Calculated properties

* Sr5CaHfO8 (Immm): r²SCAN cell volume per atom 16.9 A^3/atom
* NiTi2O5 (Cmcm), P substituting for O (next to 1 Ni and 3 Ti), 1 in 30: PBEsol+DMFT largest persistent d-electron local moment in the paramagnet 1.856 μ_B, largest unscreened (instantaneous) d-shell local moment 1.899 μ_B
* SbAsN₂O₂ (No. 1): HSE (remark: doubtful) directional harmonic mean hole mass ⟨1/m_h*⟩⁻¹ 2.066 m₀
* β-MoB2 (R-3m), Co substituting for Mo, 1 in 8: r²SCAN unit-cell edge length a 3.003 Å, c-axis lattice parameter 20.78 Å, mean dopant-site bond length (CN = 10) 2.331 Å, volume change per atom -1.113 %